{"compound": "MoIr2 intermetallic", "system": "(001) slab, about 11 Å thick ({0001} on the underlying hexagonal axes), with Rh for the outermost Ir", "method": "r2SCAN", "calculated electronic band gap [eV]": 0.0}
{"compound": "La2IrIn8", "space_group": "Cmmm", "system": "Hf substituting for La, 1 in 6", "method": "r2SCAN", "D(E) averaged from about 0.4 eV below to about 0.4 eV above EF [states/eV per atom]": 0.373}
{"compound": "ordered In1.5Al0.5NP", "space_group": "Pmm2, orthorhombic", "system": "neutral indium vacancy (V(In)) (site 2 of 2), 32-atom cell", "method": "WC", "D(E) averaged from about 0.4 eV below to about 0.4 eV above EF [states/eV per atom]": 0.308}
{"compound": "Pb2UCoO6 (lead uranium cobalt oxide)", "space_group": "Fm-3m, cubic", "method": "r2SCAN", "volume per atom [Å³/atom]": 14}
{"compound": "CaMg2PBi", "space_group": "P3m1, trigonal", "system": "neutral bismuth-on-phosphorus antisite defect (Bi(P)), 45-atom cell, from the pure elements", "method": "LDA", "remark": "doubtful: it includes the strain energy of another functional's geometry", "E_form [eV]": 0.5}
{"compound": "ordered MoS0.5Se0.5Te", "space_group": "Cm, monoclinic", "system": "2D sheet, 4 layers", "method": "HSE06+D3", "calculated electronic band gap [eV]": 1.2}
{"compound": "HfSSe", "space_group": "P1, triclinic", "system": "arsenic at the selenium position (As(Se)) (site 1 of 5), 1 in 10", "method": "r2SCAN+D3(BJ)-ATM", "remark": "doubtful", "M_tot per cell [Bohr magnetons]": 0.222, "largest atomic spin magnetic moment [Bohr magnetons]": 0.066}
{"compound": "3R delafossite YCuO2", "system": "lithium at the copper position (Li(Cu)), 1 in 13", "method": "DD-RSH-CAM", "calculated width of the largest electronic gap close to EF [eV]": 5.117, "calculated energy gap between occupied and unoccupied states [eV]": 5.117, "experiment": "undoped YCuO2 (phase not stated): optical gap = 3.5 eV"}
{"compound": "Zr2Si (zirconium silicide)", "space_group": "I4/mcm, tetragonal", "system": "niobium at the silicon position (Nb(Si)), 1 in 8", "method": "MS1", "D(E) averaged from about 0.4 eV below to about 0.4 eV above EF [states/eV per atom]": 0.713}
{"compound": "Hf2Ti3Rh intermetallic", "space_group": "R-3m, rhombohedral", "system": "neutral titanium-on-hafnium antisite defect (Ti(Hf)), 24-atom cell", "method": "WC", "D(E) averaged from about 0.4 eV below to about 0.4 eV above EF [states/eV per atom]": 1.261}
{"compound": "ZnCr2GeO6", "space_group": "R3, rhombohedral", "system": "gallium at the germanium position (Ga(Ge)), 1 in 4", "method": "r2SCAN", "cell parameter a [Å]": 4.998, "lattice parameter c [Å]": 13.53, "mean distance between the dopant and its 6 nearest neighbours [Å]": 1.999, "volumetric strain based on volume per atom [%]": -0.234}
{"compound": "K3InF4", "space_group": "R3m", "method": "LDA", "calculated electronic band gap [eV]": 2.8}
{"compound": "Pd", "system": "substitutional zirconium (Zr(Pd)), 1 in 27", "method": "MS-PBEl", "remark": "doubtful: it includes the strain energy of another functional's geometry", "substitutional energy [eV]": -4.1}
{"compound": "KAcCl4 (potassium actinium chloride)", "space_group": "P4/mmm, tetragonal", "system": "barium at the potassium position (Ba(K)), 1 in 4", "method": "r2SCAN", "calculated width of the largest electronic gap close to EF [eV]": 5.226, "calculated energy gap between occupied and unoccupied states [eV]": 0.000}
{"compound": "ordered Cd0.5Zn0.5S0.25Se0.75", "space_group": "P3m1, trigonal", "system": "arsenic at the selenium position (As(Se)) (next to 4 Zn), 1 in 12", "method": "PBEsol", "remark": "doubtful", "calculated width of the largest electronic gap close to EF [eV]": 0.669}
{"compound": "V4AgTe8 (vanadium silver telluride)", "space_group": "F-43m, cubic", "system": "(001)-oriented surface, 16.3 Å film", "method": "PBEsol", "workfunction [eV]": 5.0}
{"compound": "USbTe(100) slab", "space_group": "P4/nmm, tetragonal", "system": "10.6 Å film", "method": "PBEsol", "workfunction [eV]": 3.9}
{"compound": "Sc4SbTe3", "space_group": "C2/m", "system": "Se substituting for Te (site 1 of 2), 1 in 18", "method": "MS-B86bl", "D(E) averaged from about 0.4 eV below to about 0.4 eV above EF [states/eV per atom]": 0.663}
{"compound": "La2AgAu3Sn4 intermetallic", "space_group": "P-4m2, tetragonal", "system": "neutral gold vacancy (V(Au)) (4-fold site), 30-atom cell", "method": "optPBE-vdW", "D(E) averaged from about 0.4 eV below to about 0.4 eV above EF [states/eV per atom]": 0.441}
{"compound": "Al2GeSe", "space_group": "I-42d, tetragonal", "system": "phosphorus at the selenium position (P(Se)), 1 in 10", "method": "HSE06", "remark": "doubtful: it includes the strain energy of another functional's geometry", "substitutional energy [eV]": 1.4}
{"compound": "Ba3ScRu2O9 (barium scandium ruthenium oxide)", "space_group": "P-3m1, trigonal", "system": "calcium at the barium position (Ca(Ba)) (site 1 of 2), 1 in 6", "method": "OFR2", "remark": "doubtful: it includes the strain energy of another functional's geometry", "substitutional energy [eV]": 0.7}
{"compound": "Fe3Pt2Pd2Ni3 intermetallic", "space_group": "P4mm, tetragonal", "method": "MACE-MPA-0 (machine-learned potential)", "incompressibility [GPa]": 193}
{"compound": "PtNiAgAl3", "space_group": "P3m1", "system": "neutral Pt vacancy, 24-atom cell", "method": "r2SCAN", "average displacement of first-nearest-neighbor atoms away from the defect site [Å]": -0.033, "greatest distance moved by any host atom [Å]": 0.095}
{"compound": "CuGaAl", "space_group": "P4/nmm", "method": "r2SCAN+D3(BJ)", "D(E) averaged from about 0.2 eV below to about 0.2 eV above EF [states/eV per atom]": 0.259}
{"compound": "NaZr2VF11 (sodium zirconium vanadium fluoride)", "space_group": "C2/m, monoclinic", "system": "chlorine at the fluorine position (Cl(F)) (site 4 of 5), 1 in 22", "method": "r2SCAN+rVV10", "calculated width of the largest electronic gap close to EF [eV]": 3.773, "calculated energy gap between occupied and unoccupied states [eV]": 1.357}
{"compound": "Ni2AgCuIn2", "space_group": "P3m1", "system": "(11-20) surface, 8.7 Å film", "method": "PBEsol", "workfunction [eV]": 4.5}
{"compound": "ordered Mg0.2Hg0.2Zn0.6Te", "space_group": "R3m, rhombohedral", "system": "gallium at the magnesium position (Ga(Mg)), 1 in 4", "method": "r2SCAN", "cell parameter a [Å]": 4.436, "lattice parameter c [Å]": 54.59, "mean distance between the dopant and its 4 nearest neighbours [Å]": 2.745, "volumetric strain based on volume per atom [%]": 0.270}
{"compound": "KHS(11-20) slab", "space_group": "R3m, rhombohedral", "system": "4.9 Å film", "method": "r2SCAN+rVV10", "calculated electronic band gap [eV]": 3.7}
{"compound": "Cs2Ag2TiS4 (cesium silver titanium sulfide)", "space_group": "P4_2/mcm, tetragonal", "system": "niobium at the titanium position (Nb(Ti)), 1 in 4", "method": "PBEsol", "substitutional energy [eV]": 2.1}
{"compound": "Cs2GeI4", "space_group": "I4/mmm, tetragonal", "system": "neutral cesium vacancy (V(Cs)), 35-atom cell", "method": "r2SCAN", "average displacement of first-nearest-neighbor atoms away from the defect site [Å]": 0.073, "greatest distance moved by any host atom [Å]": 0.201}
{"compound": "TiPt", "space_group": "Pnma", "system": "(100) surface, 10.1 Å film", "method": "EAM (force field)", "surface energy [J/m²]": 1.7}
{"compound": "CaAl2Te4 (calcium aluminum telluride)", "space_group": "I422, tetragonal", "system": "(100)-oriented surface, 12.0 Å film", "method": "r2SCAN", "surface energy [J/m²]": 0.2}